Compound	Symmetry	Case	Method	Remark	Substitutional energy [eV]
Zr3STe5	P3m1	Bi substituting for Te (site 4 of 5), 1 in 20	PBE+D3(BJ)	-	1.33
trigonal ordered MoS0.5Se0.5Te	P3m1, No. 156	Sb-for-Te substitution (site 1 of 2), site fraction 1/8	LDA	doubtful: it includes the strain energy of another functional's geometry	0.71
GaAlAsSb	Pmm2	Ge substituting for Sb, under -3% of biaxial strain in the (001) plane ({001} on the underlying tetragonal axes), 1 in 8	GGA-PBE	doubtful	0.45
SnSSe	P63mc	P substituting for Se, under +0.75% of biaxial strain in the (0001) plane (on the ordered crystal's own axes), 1 in 8	PBE+D3(BJ)	-	1.93
monoclinic ordered Ga0.25Al0.75N	Cm, No. 8	Ge-for-Ga substitution (site 1 of 2), site fraction 1/4	r²SCAN	-	3.35
Zr10Sn7	P-31m	As substituting for Sn (6-fold site), 1 in 14	MACE-MPA-0 (machine-learned potential)	-	-2.32
trigonal ordered Si0.5Ge0.5	P3m1, No. 156	P-for-Si substitution, site fraction 1/18	GGA-PBE	doubtful	0.19
trigonal Hf2CN	P-3m1, No. 164	Zr-for-Hf substitution, site fraction 1/18	GGA-PBEsol	-	0.02